Simulation summary

PET-OMat-S+D3(BJ) (machine-learned potential) predicts that trigonal TePI (space group P3m1) has an atomic volume of 29.4 Å^3/atom.

HISS predicts that β-Co2As2O7 (space group C2/m) (at 5 GPa) has a frequency of the lowest Γ-point optical mode (negative values denote imaginary frequencies) of -429.8 cm^-1.

optPBE-vdW predicts that trigonal ordered GaTe₀.₇₅Se₀.₂₅ (space group P3m1) has a calculated band gap of 0.32 eV.

HSE predicts that YScCS (space group P-6m2) (remark: without LO-TO splitting) has a highest phonon wavenumber at q = 0 (without LO–TO splitting) of 599 cm^-1.

HSE predicts that Hf4GaPb (space group I422) (on the lattice of Hf4AlPb) has a density of states N(E) averaged over approximately EF ± 0.2 eV of 0.415 states/eV per atom.

GGA-PBEsol predicts that cubic PbMn₄Nb (space group F4̄3m) (remark: without LO-TO splitting) has a highest phonon wavenumber at q = 0 (without LO–TO splitting) of 321 cm^-1.

r2SCAN+D3(BJ) predicts that monoclinic SeO₂ (space group C2/c) (remark: doubtful: it relaxed to a cell whose proportions differ from the given one's by over 8%) has a calculated band gap of 3.05 eV.

SG4 gives orthorhombic ordered Ba₀.₅Ca₀.₅IrGe₃ (space group Amm2) a density of states N(E) averaged over approximately EF ± 0.2 eV of 0.371 states/eV per atom.

LDA predicts that monoclinic Cd₂MgSeSTe (space group Cm) has an atomic volume of 27.6 Å^3/atom.

r2SCAN+D3(BJ) gives monoclinic HSbS₂ (space group C2/m) (+1.6% equibiaxial strain in (010)) (remark: without LO-TO splitting) a highest phonon wavenumber at q = 0 (without LO–TO splitting) of 2608 cm^-1.

GGA-PBEsol gives HfZrCr2Mo2 (space group Imm2) a formation energy from the elements of -0.09 eV/atom.

GGA-PBEsol gives tetragonal ordered W₀.₅Mo₀.₅Rh (space group P4/mmm) a θD from elastic constants of 471.1 K.